Calculated properties

At the LDA (SIESTA, unrelaxed, minimal basis) level, a Σ5(310) grain boundary in copper with sulfur replacing the host atom at the small-volume site shows a grain boundary specific resistivity of 0.75 fΩ m². At the LDA (CP2K, on a learned potential's structure) level, the Mo Σ5(310) GB with S inserted into cavity 1 shows a grain boundary specific resistivity of 1.300 fΩ m². At the r2SCAN (our DFT code, on a learned potential's structure) level, variant 2 of the Ru (11-24) GB shows a grain boundary specific resistivity of 0.6449 fΩ m². At the LDA (SIESTA, unrelaxed, basis: double-ζ polarised, transmission mesh ang: 130) level, a (21-30) grain boundary in Ru with O at interstitial sites 1 and 2 shows a grain boundary specific resistivity of 0.6568 fΩ m². According to r2SCAN (CP2K, on a learned potential's structure), a (10-13) grain boundary in Ru, second form, with S in hole 1 and S for its tight atom has a grain boundary specific resistivity of 0.8041 fΩ m². According to LDA (SIESTA, unrelaxed, basis: double-ζ polarised, transmission mesh ang: 130), a Σ13(510) grain boundary in Cu has a grain boundary specific resistivity of 0.1127 fΩ m².